compound & space group & method & atomic volume [Å^3/atom] \\
\hline
NaRh$_6$SiP$_3$ & P$\bar{6}$m2 & r2SCAN & 13.9 \\
strontium nickel osmium oxide (Sr$_2$NiOsO$_6$) & P2$_1$/c & r2SCAN & 12.1 \\